Computed values

Calculations on SnSiO4 (P63) with SCAN (remark: doubtful: it includes the strain energy of another functional's geometry) yield a ΔE$_{mix}$ vs. P6322 SiO$_{2}$ and P6322 SnO$_{2}$ of 6.358 meV/atom.